formula & system & method & remark & result \\
\hline
amorphous indium gallium zinc oxide with an atomic ratio of In:Ga:Zn = 5:1:6 & O atom (neighbours In at 2.11 Å (which has 5 O), In at 2.17 Å (5 O), In at 2.20 Å (5 O)), defect-free, quenched sample 6, 1 eV broadening, energy scale calibrated to ZnO's measured peak & r2SCAN with half a core hole & such values missed their lab check; a learned potential made the glass & onset energy of the oxygen K-edge NEXAFS spectrum at the 0.25 Mb level 530.95 eV; center of gravity of the O K-edge absorption from 528 to 548 eV 538.22 eV; O K-edge XAS peak position (1st of 4 peaks) 532.9 eV; O K-edge absorption peak energy (2nd of 4 peaks) 537.0 eV; photon energy at the 3rd of 4 O K-edge absorption maxima 544.2 eV; position of the 4th of 4 absorption peaks at the O K edge 547.2 eV \\
gallium zinc oxide (amorphous, 1 Ga per 1 Zn) & O atom (neighbours Ga at 1.83 Å (which has 4 O), Ga at 1.88 Å (4 O), Zn at 1.97 Å (5 O)), defect-free, quenched sample 7, 1 eV broadening, energy scale calibrated to ZnO's measured peak & LAK with a full core hole on r2SCAN geometries & such values missed their lab check; a learned potential made the glass & onset energy of the oxygen K-edge NEXAFS spectrum at the 0.25 Mb level 532.54 eV; center of gravity of the O K-edge absorption from 528 to 548 eV 538.74 eV; O K-edge XAS peak position (1st of 3 peaks) 534.7 eV; O K-edge absorption peak energy (2nd of 3 peaks) 538.1 eV; photon energy at the 3rd of 3 O K-edge absorption maxima 546.2 eV \\
amorphous indium gallium zinc oxide with an atomic ratio of In:Ga:Zn = 1:4:1 & O atom (neighbours Ga at 1.81 Å (which has 4 O), Ga at 1.94 Å (6 O), Ga at 1.98 Å (5 O)), defect-free, quenched sample 1, 1 eV broadening, energy scale calibrated to ZnO's measured peak & r2SCAN with half a core hole & such values missed their lab check; a learned potential made the glass & onset energy of the oxygen K-edge NEXAFS spectrum at the 0.25 Mb level 532.57 eV; center of gravity of the O K-edge absorption from 528 to 548 eV 539.34 eV; O K-edge XAS peak position (1st of 2 peaks) 534.8 eV; O K-edge absorption peak energy (2nd of 2 peaks) 539.1 eV \\
indium gallium oxide (amorphous, 2 In per 1 Ga) & O atom (neighbours Ga at 1.82 Å (which has 4 O), In at 2.07 Å (6 O), In at 2.19 Å (5 O)), defect-free, quenched sample 4, rearranged to a lower form, 1 eV broadening, energy scale calibrated to ZnO's measured peak & r2SCAN with a full core hole & such values missed their lab check; a learned potential made the glass & onset energy of the oxygen K-edge NEXAFS spectrum at the 0.25 Mb level 532.13 eV; center of gravity of the O K-edge absorption from 528 to 548 eV 538.52 eV; O K-edge XAS peak position (1st of 4 peaks) 533.6 eV; O K-edge absorption peak energy (2nd of 4 peaks) 536.0 eV; photon energy at the 3rd of 4 O K-edge absorption maxima 538.7 eV; position of the 4th of 4 absorption peaks at the O K edge 544.0 eV \\
amorphous In-Ga oxide (In:Ga = 1:5) & O atom (neighbours Ga at 1.89 Å (which has 4 O), Ga at 1.93 Å (5 O), In at 2.25 Å (6 O), Ga at 2.26 Å (5 O)), defect-free, quenched sample 6, 1 eV broadening, energy scale calibrated to ZnO's measured peak & r2SCAN with half a core hole & such values missed their lab check; a learned potential made the glass & onset energy of the oxygen K-edge NEXAFS spectrum at the 0.25 Mb level 532.75 eV; center of gravity of the O K-edge absorption from 528 to 548 eV 538.97 eV; O K-edge XAS peak position (1st of 2 peaks) 536.0 eV; O K-edge absorption peak energy (2nd of 2 peaks) 540.1 eV \\
gallium zinc oxide (amorphous, 1 Ga per 5 Zn) & O atom (neighbours Zn at 1.93 Å (which has 4 O), Zn at 1.97 Å (4 O), Zn at 1.99 Å (4 O), Zn at 2.02 Å (5 O)), defect-free, quenched sample 7, rearranged to a lower form, 1 eV broadening, energy scale calibrated to ZnO's measured peak & r2SCAN with half a core hole & such values missed their lab check; a learned potential made the glass & onset energy of the oxygen K-edge NEXAFS spectrum at the 0.25 Mb level 531.92 eV; center of gravity of the O K-edge absorption from 528 to 548 eV 538.89 eV; O K-edge XAS peak position (1st of 4 peaks) 536.2 eV; O K-edge absorption peak energy (2nd of 4 peaks) 537.9 eV; photon energy at the 3rd of 4 O K-edge absorption maxima 542.4 eV; position of the 4th of 4 absorption peaks at the O K edge 545.5 eV \\
non-crystalline InGaZnO4 formed by cooling at 3 kelvin per picosecond & hydroxyl's O at interstitial H (charge +1) & r2SCAN with half a core hole & such values missed their lab check; a learned potential made the glass; some sites include a lasting rearrangement of the glass & mean O K-edge absorption onset over 33 sites (cross-section threshold 0.25 Mb, 1 eV broadening, calibrated to the measured ZnO peak) 533.56 eV; onset energy E_onset of the O K absorption edge at 0.25 Mb (smallest of 33 site values, 1 eV broadening, calibrated against the measured ZnO peak) 532.64 eV; 33-site maximum of the O K-shell photoabsorption threshold E_th (0.25 Mb crossing, 1 eV smearing, calibrated to the experimental ZnO peak position) 534.24 eV; 1σ width of the distribution of O K-edge absorption onset energies over 33 sites 0.42 eV; onset energy E_onset of the O K absorption edge at 0.25 Mb (average of the 3 sites with a first coordination shell of 2 In, 1 eV broadening, calibrated against the measured ZnO peak) 533.14 eV; mean E_onset at the O K edge (5 sites bonded to 2 In + 1 Zn, threshold 0.25 Mb, broadening 1 eV, calibrated to expt. ZnO peak) 533.40 eV \\
amorphous Ga-Zn oxide (Ga:Zn = 1:2) & O atom (neighbours Ga at 1.86 Å (which has 4 O), Zn at 1.97 Å (4 O), Zn at 2.01 Å (4 O), Zn at 2.34 Å (4 O); 1.54 Å from the defect) at an O vacancy (charge +2; the missing O was bonded to 2 Ga and 2 Zn; nearest metals Zn at 1.6 Å, Zn at 2.1 Å, Ga at 2.4 Å, Ga at 2.9 Å and Zn at 3.1 Å), 1 eV broadening, energy scale calibrated to ZnO's measured peak & LAK with a full core hole on r2SCAN geometries & such values missed their lab check; a learned potential made the glass; includes a lasting rearrangement of the glass & onset energy of the oxygen K-edge NEXAFS spectrum at the 0.25 Mb level 532.25 eV; center of gravity of the O K-edge absorption from 528 to 548 eV 538.36 eV; O K-edge XAS peak position (1st of 3 peaks) 533.8 eV; O K-edge absorption peak energy (2nd of 3 peaks) 537.4 eV; photon energy at the 3rd of 3 O K-edge absorption maxima 542.3 eV \\
indium zinc oxide (amorphous, 1 In per 2 Zn) & O atom (of those within 4 Å) whose 1s level changes most at an O vacancy (charge 0) & LAK with a full core hole on r2SCAN geometries & such values missed their lab check; a learned potential made the glass; some sites may ionize in a larger cell; some sites aren't minima in HSE06; some sites include a lasting rearrangement of the glass & mean E_onset at the O K edge (9 sites bonded to 1 In + 3 Zn, threshold 0.25 Mb, broadening 1 eV, calibrated to expt. ZnO peak) 531.61 eV; centroid of the O K-edge X-ray absorption spectrum between 528 and 548 eV, broadened by 1 eV, aligned to the experimental peak of ZnO and averaged over 26 sites 538.42 eV; spectral centre of mass of the O K-edge absorption (528 to 548 eV, 1 eV smearing, calibrated using the measured peak of ZnO, minimum among 26 sites) 538.10 eV; highest O K-edge XAS centroid among 26 sites (528–548 eV window, 1 eV broadening, aligned to the experimental peak of ZnO) 538.77 eV; 1σ of the O K-edge XANES centroid (N = 26 sites) 0.19 eV; normalized first moment of the O K-edge XAS (528 to 548 eV, 1 eV broadening, aligned to the measured ZnO peak), averaged across the 8 sites with bonds to 2 In and 2 Zn 538.35 eV \\
indium zinc oxide (amorphous, 2 In per 1 Zn) & O atom (of a hydroxyl; neighbours Zn at 2.11 Å (which has 4 O), In at 2.35 Å (6 O), In at 2.44 Å (6 O); H at 0.972 Å; 0.97 Å from the defect) at interstitial H (charge +1; as a hydroxyl; nearest metals Zn at 2.4 Å, In at 2.8 Å, In at 2.8 Å, In at 2.9 Å and In at 3.2 Å), 1 eV broadening, energy scale calibrated to ZnO's measured peak & r2SCAN with a full core hole & such values missed their lab check; a learned potential made the glass & onset energy of the oxygen K-edge NEXAFS spectrum at the 0.25 Mb level 533.22 eV; center of gravity of the O K-edge absorption from 528 to 548 eV 538.91 eV; O K-edge XAS peak position (1st of 3 peaks) 535.5 eV; O K-edge absorption peak energy (2nd of 3 peaks) 538.8 eV; photon energy at the 3rd of 3 O K-edge absorption maxima 540.6 eV \\
non-crystalline In2O3 & O atom (of those within 4 Å) whose 1s level changes most at an O vacancy (charge 0) & r2SCAN with half a core hole & such values missed their lab check; a learned potential made the glass; most sites may ionize in a larger cell; some sites aren't minima in HSE06; some sites include a lasting rearrangement of the glass & mean O K-edge absorption onset over 21 sites (cross-section threshold 0.25 Mb, 1 eV broadening, calibrated to the measured ZnO peak) 530.84 eV; onset energy E_onset of the O K absorption edge at 0.25 Mb (smallest of 21 site values, 1 eV broadening, calibrated against the measured ZnO peak) 530.04 eV; 21-site maximum of the O K-shell photoabsorption threshold E_th (0.25 Mb crossing, 1 eV smearing, calibrated to the experimental ZnO peak position) 531.29 eV; 1σ width of the distribution of O K-edge absorption onset energies over 21 sites 0.32 eV; onset energy E_onset of the O K absorption edge at 0.25 Mb (average of the 8 sites with a first coordination shell of 3 In, 1 eV broadening, calibrated against the measured ZnO peak) 530.74 eV; onset energy E_onset of the O K absorption edge at 0.25 Mb (average of the 13 sites with a first coordination shell of 4 In, 1 eV broadening, calibrated against the measured ZnO peak) 530.91 eV \\
amorphous In-Ga-Zn oxide (In:Ga:Zn = 2:3:1) & O atom (neighbours Ga at 1.85 Å (which has 4 O), Zn at 2.11 Å (5 O), In at 2.13 Å (6 O), In at 2.24 Å (6 O)), defect-free, quenched sample 3, 1 eV broadening, energy scale calibrated to ZnO's measured peak & LAK with a full core hole on r2SCAN geometries & such values missed their lab check; a learned potential made the glass & onset energy of the oxygen K-edge NEXAFS spectrum at the 0.25 Mb level 532.45 eV; center of gravity of the O K-edge absorption from 528 to 548 eV 538.66 eV; O K-edge XAS peak position (1st of 2 peaks) 534.6 eV; O K-edge absorption peak energy (2nd of 2 peaks) 539.1 eV \\